{"compound": "Ti3AlC", "space_group": "Pm-3m", "method": "DFT-r2SCAN", "density [g/cm³]": 4.19, "energy above competing phases [meV/atom]": -10, "cohesive energy [eV/atom]": 5.72, "states at Fermi level [per eV per atom]": 0.53}
{"compound": "Pd3S8", "space_group": "P-1, no. 2", "method": "the RPA on formation and cohesion (on r²SCAN's orbitals)", "formation energy by the RPA [eV per atom]": -0.16, "cohesive energy by the RPA [eV per atom]": 3.13}
{"compound": "ordered SnSe0.5S0.5", "space_group": "Pmc2_1, no. 26", "method": "DFT-HSE06", "calculated least direct gap [eV]": 1.38, "calculated band gap with spin-orbit coupling [eV]": 0.86}
{"compound": "ZrTa2C3", "space_group": "Immm, no. 71", "method": "revTPSS", "net moment [μB/atom]": 0.00}
{"compound": "monoclinic Cu2GeS3", "method": "r²SCAN+rVV10", "density [g/cm³]": 4.54, "energy above competing phases [meV/atom]": 8, "cohesive energy [eV/atom]": 4.01, "expt.": "density 4.36 g/cm³"}
{"compound": "spinel Cu2GeO4", "method": "r²SCAN+U", "density [g/cm³]": 5.88, "energy above competing phases [meV/atom]": 16}
{"compound": "Li2B2Se5", "space_group": "C2/c", "method": "diffusion Monte Carlo on cohesion (with LDA's fixed nodes, against r²SCAN)", "correction by diffusion Monte Carlo to the cohesive energy [eV per atom]": 0.05}
{"compound": "V3GaN", "space_group": "Cmcm, no. 63", "method": "DFT-r2SCAN", "density [g/cm³]": 6.64, "energy above competing phases [meV/atom]": 4, "cohesive energy [eV/atom]": 5.10, "states at Fermi level [per eV per atom]": 0.49}
{"compound": "half-Heusler ScPdSb", "method": "the relaxation of a second structure type (r²SCAN+rVV10)", "calculated change of the functional's gap to the PbFCl-type form [eV]": -0.33, "change of volume to the PbFCl-type form [%]": -5.1}
{"compound": "Ba3Fe2O6", "space_group": "P2_1/c, no. 14", "method": "r²SCAN+U", "energy of formation [eV/atom]": -2.42}
{"compound": "CdGeN2", "space_group": "Pna21", "method": "derived from G0W0 from HSE06", "widening of HSE06's gap by G0W0 [eV]": 0.40}
{"compound": "Ti2NbC3", "space_group": "Immm, no. 71", "method": "DFT-r2SCAN", "highest vibration at Γ, without the longitudinal shift [cm⁻¹]": 676}
{"compound": "BaSr2AlO4F (301) surface", "space_group": "I4/mcm, no. 140", "method": "DFT-r2SCAN", "surface energy [J/m2]": 1.09}
{"compound": "SnGe2Si", "space_group": "I-42d", "method": "DFT-r2SCAN", "density [g/cm³]": 4.92, "energy above competing phases [meV/atom]": 38, "cohesive energy [eV/atom]": 3.88}
{"compound": "Cu2HgSnTe3Se", "space_group": "Cm", "method": "HSEsol", "volume [Å³/atom]": 27.9}
{"compound": "anti-Ruddlesden-Popper Sr4P2O", "space_group": "I4/mmm, no. 139", "method": "diffusion Monte Carlo on cohesion (with LDA's fixed nodes)", "cohesive energy by diffusion Monte Carlo [eV per atom]": 4.06}
{"compound": "Ba3SrMg2Si4O14", "space_group": "Cm", "method": "the RPA on formation and cohesion (on r²SCAN's orbitals)", "cohesive energy by the RPA [eV per atom]": 5.86, "formation energy by the RPA [eV per atom]": -3.28}
{"compound": "CsSc2F7", "space_group": "Cmmm", "method": "r²SCAN+rVV10", "energy of formation [eV/atom]": -4.10}
{"compound": "Cs2Ca3I8", "space_group": "C2/m, no. 12", "method": "GW (G0W0 from r²SCAN)", "calculated band gap [eV]": 6.60}
{"compound": "CaMg4Au", "space_group": "Pmma, no. 51", "method": "DFT-r2SCAN", "net moment [μB/atom]": 0.00}
{"compound": "BaCd", "space_group": "Pm-3m", "method": "r²SCAN, harmonic", "lowest optical phonon at Γ (negative if imaginary) by r2SCAN [cm⁻¹]": 85, "highest phonon at Γ without the LO shift by r2SCAN [cm⁻¹]": 85, "lowest phonon among the waves that double the cell (negative if imaginary) by r2SCAN [cm⁻¹]": 27, "most imaginary phonon (negative, or 0 if there is none) by r2SCAN [cm⁻¹]": 0, "top of the phonon spectrum by r2SCAN [cm⁻¹]": 85, "mean phonon frequency by r2SCAN [cm⁻¹]": 61}
{"compound": "Zn2InPN4", "space_group": "Pmn2_1, no. 31", "method": "r²SCAN+rVV10", "bulk modulus [GPa]": 185}
{"compound": "wurtzite-derived Mg2SbN3", "method": "diffusion Monte Carlo on cohesion (with LDA's fixed nodes, against r²SCAN)", "correction by diffusion Monte Carlo to the cohesive energy [eV per atom]": 0.05}
{"compound": "PbGa2GeS6", "space_group": "Fdd2, no. 43", "method": "r²SCAN+rVV10", "density [g/cm³]": 4.30, "energy above competing phases [meV/atom]": 33, "cohesive energy [eV/atom]": 3.83, "expt.": "density 4.26 g/cm³ (orthorhombic, calculated from X-ray cell)"}